Σ67 (337)[1-10] symmetric tilt grain boundary in rock-salt TiN by r2SCAN meta-GGA → minimum N-N distance 2.43 Å, minimum N-Ti internuclear distance 1.90 Å, minimum Ti-Ti distance 2.79 Å